{"compound": "bilayer of MoSiGeN4 (N-Ge-N-Mo-N-Si-N from the bottom) on MoSiGeN4 (N-Si-N-Mo-N-Ge-N from the bottom) in AbBcBbA BcCaCcB stacking", "system": "sites lettered from the bottom, anions in capitals", "method": "r²SCAN+rVV10", "remark": "not checked against measurements", "vertical separation between the closest atomic planes of neighboring layers [Å]": 2.852, "out-of-plane potential difference (top minus bottom, in vacuum) [mV]": 89.7, "wavenumber of the rigid-layer shear mode [1/cm]": 18.2, "interlayer breathing mode of rigid layers [1/cm]": 31.9, "V_top − V_bottom (mean electrostatic potential at each layer's atoms) [mV]": 88.1, "2D electron density lost by the bottom layer to the top layer [×10¹² cm⁻²]": -1.58}
{"compound": "two-layer ZrSSe on PtSe2 heterostructure in the AbC AcB stacking, with S-Zr-Se sequence from the bottom in the top layer", "system": "sites lettered from the bottom, anions in capitals, strained to a common lattice", "method": "DFT-LDA", "remark": "not checked against measurements", "vertical separation between the closest atomic planes of neighboring layers [Å]": 2.890, "out-of-plane potential difference (top minus bottom, in vacuum) [mV]": 82.3, "wavenumber of the rigid-layer shear mode [1/cm]": 11.5, "interlayer breathing mode of rigid layers [1/cm]": 28.2}
{"compound": "an antiparallel bilayer of GaSe-type AlSe on SnS2 in AbC AccA stacking", "system": "sites lettered from the bottom, anions in capitals, strained to a common lattice", "method": "optB86b-vdW", "remark": "not checked against measurements; sensitive to the choice of valence shells", "vertical separation between the closest atomic planes of neighboring layers [Å]": 3.097}
{"compound": "a bilayer of H-MoSeTe (Se-Mo-Te from the bottom) on H-MoSeTe (Te-Mo-Se from the bottom) in AbA BcB stacking", "system": "sites lettered from the bottom, anions in capitals", "method": "rev-vdW-DF2", "remark": "not checked against measurements; sensitive to the choice of valence shells", "vertical separation between the closest atomic planes of neighboring layers [Å]": 3.062}
{"compound": "bilayer of GaSe-type GaInS2 (S-In-Ga-S from the bottom) on SnSe2 in AbC AccA stacking", "system": "sites lettered from the bottom, anions in capitals, strained to a common lattice", "method": "optB86b-vdW", "remark": "not checked against measurements; sensitive to the choice of valence shells", "vertical separation between the closest atomic planes of neighboring layers [Å]": 3.057}
{"compound": "a bilayer of GaSe-type In2SeTe (Se-In-In-Te from the bottom) on GaSe-type In2SeTe (Te-In-In-Se from the bottom) in AbbA BaaB stacking", "system": "sites lettered from the bottom, anions in capitals", "method": "DFT-LDA", "remark": "not checked against measurements", "vertical separation between the closest atomic planes of neighboring layers [Å]": 2.892, "wavenumber of the rigid-layer shear mode [1/cm]": 12.7, "interlayer breathing mode of rigid layers [1/cm]": 24.4}
{"compound": "a bilayer of α-In2Se3-type In2S3 (fourfold side down) on α-In2Se3-type In2S3 (fourfold side up) in AcBbA BcCaB stacking", "system": "under a vertical pressure of 2 GPa, sites lettered from the bottom, anions in capitals", "method": "optB86b-vdW", "remark": "not checked against measurements; a layer's own planes slip at some shifts, so it may keep its form only by symmetry", "vertical separation between the closest atomic planes of neighboring layers [Å]": 2.681, "out-of-plane potential difference (top minus bottom, in vacuum) [mV]": 15.6, "wavenumber of the rigid-layer shear mode [1/cm]": 21.3, "interlayer breathing mode of rigid layers [1/cm]": 36.7, "V_top − V_bottom (mean electrostatic potential at each layer's atoms) [mV]": 16.3}
{"compound": "parallel-stacked bilayer CdBr2 (AbC AbC)", "system": "sites lettered from the bottom, anions in capitals", "method": "rev-vdW-DF2", "remark": "not checked against measurements; sensitive to the choice of valence shells", "vertical separation between the closest atomic planes of neighboring layers [Å]": 3.135}
{"compound": "single-layer HfSe2 capped with an oppositely oriented MgBr2 monolayer in the AbC AcB arrangement", "system": "sites lettered from the bottom, anions in capitals, strained to a common lattice", "method": "optB86b-vdW", "remark": "not checked against measurements; sensitive to the choice of valence shells", "vertical separation between the closest atomic planes of neighboring layers [Å]": 3.195}
{"compound": "stack of two MoSSe monolayers with opposing dipoles (Se-Mo-S/S-Mo-Se) in the AbA BcB arrangement", "system": "under a vertical pressure of 2 GPa, sites lettered from the bottom, anions in capitals", "method": "DFT-LDA", "remark": "not checked against measurements", "vertical separation between the closest atomic planes of neighboring layers [Å]": 2.671, "out-of-plane potential difference (top minus bottom, in vacuum) [mV]": -132.6, "wavenumber of the rigid-layer shear mode [1/cm]": 29.3, "interlayer breathing mode of rigid layers [1/cm]": 47.1, "valence-band splitting Δv(K) between the two highest bands [meV]": 141, "V_top − V_bottom (mean electrostatic potential at each layer's atoms) [mV]": -128.7}
{"compound": "bilayer of WSiGeN4 (N-Ge-N-W-N-Si-N from the bottom) on WSi2N4 in AbBcBbA BcCaCcB stacking", "system": "sites lettered from the bottom, anions in capitals, strained to a common lattice", "method": "r²SCAN+rVV10", "remark": "not checked against measurements", "vertical separation between the closest atomic planes of neighboring layers [Å]": 2.916, "out-of-plane potential difference (top minus bottom, in vacuum) [mV]": 682.2, "wavenumber of the rigid-layer shear mode [1/cm]": 16.2, "interlayer breathing mode of rigid layers [1/cm]": 27.6, "2D electron density lost by the bottom layer to the top layer [×10¹² cm⁻²]": -2.49}
{"compound": "bilayer of BiTeCl (Te-Bi-Cl from the bottom) in AbC AbC stacking", "system": "sites lettered from the bottom, anions in capitals", "method": "optB86b-vdW", "remark": "not checked against measurements; sensitive to the choice of valence shells", "vertical separation between the closest atomic planes of neighboring layers [Å]": 2.960}